Simulation summary

Task: estimate the r²SCAN + spin-orbit coupling result for Ba5Bi3F (space group I4/mcm).
Answer: VB spin splitting 0.00 meV, spin-splitting parameter α of the valence band 0.00 eV Å, magnitude of the conduction-band spin splitting 0.00 meV and coefficient α of the linear-in-k spin splitting in the conduction band 0.00 eV Å

Q: What does r²SCAN + spin-orbit coupling give for K2NpO5Rb (space group Immm)?
A: The VB spin splitting is 0.00 meV, the spin-splitting parameter α of the valence band is 0.00 eV Å, the magnitude of the conduction-band spin splitting is 0.00 meV and the coefficient α of the linear-in-k spin splitting in the conduction band is 0.00 eV Å.

Task: estimate the r²SCAN + spin-orbit coupling result for As2HgO8Ti (space group C2/m).
Answer: VB spin splitting 0.00 meV, spin-splitting parameter α of the valence band 0.00 eV Å, magnitude of the conduction-band spin splitting 0.00 meV and coefficient α of the linear-in-k spin splitting in the conduction band 0.00 eV Å

Task: estimate the r²SCAN + spin-orbit coupling result for HgPtTeO6 (space group P-31c).
Answer: VB spin splitting 0.00 meV, spin-splitting parameter α of the valence band 0.00 eV Å, magnitude of the conduction-band spin splitting 0.00 meV and coefficient α of the linear-in-k spin splitting in the conduction band 0.00 eV Å

Task: estimate the r²SCAN + spin-orbit coupling result for C18H16Cl2N2O2 (space group P-1).
Answer: VB spin splitting 0.00 meV, spin-splitting parameter α of the valence band 0.00 eV Å, magnitude of the conduction-band spin splitting 0.00 meV and coefficient α of the linear-in-k spin splitting in the conduction band 0.00 eV Å

Q: What does r²SCAN + spin-orbit coupling give for Sr2CaSnSe4 (space group P2/m)?
A: The VB spin splitting is 0.00 meV, the spin-splitting parameter α of the valence band is 0.00 eV Å, the magnitude of the conduction-band spin splitting is 0.00 meV and the coefficient α of the linear-in-k spin splitting in the conduction band is 0.00 eV Å.

Q: What does r²SCAN + spin-orbit coupling give for Ge2K2O7Zr (space group C2/c)?
A: The VB spin splitting is 0.00 meV, the spin-splitting parameter α of the valence band is 0.00 eV Å, the magnitude of the conduction-band spin splitting is 0.00 meV and the coefficient α of the linear-in-k spin splitting in the conduction band is 0.00 eV Å.

Task: estimate the r²SCAN + spin-orbit coupling result for K2Al2Sb2O7 (space group P-3m1).
Answer: VB spin splitting 0.00 meV, spin-splitting parameter α of the valence band 0.00 eV Å, magnitude of the conduction-band spin splitting 0.00 meV and coefficient α of the linear-in-k spin splitting in the conduction band 0.00 eV Å